| Formula | Symmetry | System | Method | Result |
|---|---|---|---|---|
| Zn₂Hf₃Ta₂O₁₃ | P-1, #2 | - | HSE06 | theoretical direct band gap 4.91 eV; volumetric mass density 7.22 g/cm3; energy relative to the most stable decomposition products 104 meV atom⁻¹ |
| Pt₂AgAu | R-3m, #166 | compare: mixture | BEEF-vdW | BEEF-vdW formation energy -0.009 eV per atom; formation energy uncertainty from the BEEF-vdW ensemble 0.037 eV per atom; ensemble uncertainty of the reaction energy for formation from the competing phases 22 meV atom⁻¹; ensemble fraction with E < E(competing-phase mixture) 16 % |
| BaSb₂O₆ (barium antimonate) | P6₃/mcm, #193 | - | r²SCANh | net spin moment 0.0 μB/atom |
| LiAu3 | Pm-3m | - | r2SCAN | shear modulus G 24 GPa; E 66 GPa |
| BaRu₂O₅F₂ | C2, #5 | - | r²SCAN+rVV10 | maximum local moment m_max 0.35 μB; net magnetization 0.00 T; lowest energy among non-FM spin configurations, referenced to FM -27 meV per magnetic atom |
| LiMnF₄ | I4₁md, #109 | - | r2SCAN | ΔH_f -3.0 eV per atom |
| Sr₂Cu₃O₄I₂ | I4/mmm, #139 | - | r²SCAN+rVV10 | ΔH_f -1.5 eV per atom |
| CsKPbCl₆ | F-43m, #216 | - | HSEsol | theoretical direct band gap 2.60 eV; volumetric mass density 3.63 g/cm3 |